Simulation summary

LaNiSi2 (R-3m); MACE-MPA-0 (machine-learned potential); volume per atom 18.2 A^3/atom
MgLu3O (Pm-3m); DFT-HSE06; volume per atom 21.0 A^3/atom